Crystal  System  Method  Remark  Lower principal in-plane strain from the bulk's lattice (positive if tensile) [%]  Higher principal in-plane strain from the bulk's lattice (positive if tensile) [%]  Energy gained by relaxing the in-plane lattice [meV per cation]
T-phase (P42/nmc) HfO2 (100) film with 8 layers of metal ions and vacuum on both sides  indexed using lattice constants 3.6 × 3.6 × 5.2 Å, uncoated, variable-cell relaxation in plane, as-cut area basis  r²SCAN+rVV10  not checked against measurements; the film left that phase as it relaxed, and what it became depends on the search  -5.80  4.17  142.3
unsupported 6-cation-layer Hf0.5Zr0.5O2 (100) slab cleaved from the monoclinic P21/c phase  alternating Hf/Zr planes, optimized in-plane lattice constants, areas from the as-cut cell, no adsorbates  r²SCAN+rVV10  not checked against measurements  -0.50  0.48  1.0